GaAlGeSiAs2 (Pmn21) / r2SCAN / phononic thermal conductivity κ_ph parallel to the crystallographic a axis at room temperature from the BTE at the r2SCAN level 45.02 W m-1 K-1 / κ_ph(300 K) parallel to b from the Peierls–Boltzmann equation at the r²SCAN level 35.13 W m-1 K-1 / c-axis lattice thermal conductivity at room temperature from the Boltzmann transport equation with r2SCAN 35.93 W m-1 K-1 / phonon mean free path at which the normalized cumulative κ_L reaches 0.5 (BTE with r2SCAN, T = 300 K) 348.1 nm / average LTC at room temperature excluding isotope scattering, from r2SCAN Boltzmann transport calculations 40.76 W m-1 K-1 / four-phonon (4ph) share of scattering among the phonons responsible for heat transport at room temperature from the Peierls–Boltzmann equation in r2SCAN 9.2 %